| crystal | symmetry | method | total magnetic moment per atom [μB per atom] |
|---|---|---|---|
| orthorhombic ReRhPt | Imm2 | r2SCAN meta-GGA | 0.00 |
| orthorhombic SrMgH4 | Cmc21 | r2SCAN meta-GGA | 0.00 |
| tetragonal ScTa2C2N | P4/nmm | r²SCAN+rVV10 | 0.00 |
| hexagonal Li3CaHg2 | P6/mmm | DFT (PBEsol) | 0.00 |